RuAl/Hf0.5Zr0.5O2/RuAl capacitor (polar Pca2_1 (001) film, (110) electrodes, short-circuited), 8-cation-plane ordered film, CsCl-type RuAl strained to the film lattice, abrupt single-domain model, cubic fluorite as the zero of polarization, 1/2 O added for every outermost cation at the top interface, P directed toward it | TASK on r2SCAN+rVV10 geometries (remark: not checked against measurements) | change in conduction band offset at the top electrode relative to the stoichiometric interface: -0.08 eV
amorphous GaZnO_x (Ga/Zn = 1/1), O atom (bonded to 2 Ga and 1 Zn at 1.81 to 2.06 Å), sample 3, generated by quenching, no defect introduced | r2SCAN with semicore states (remark: such values missed their lab check; a learned potential made the glass) | C_Q (e²qQ/h) of ¹⁷O: 4.66 MHz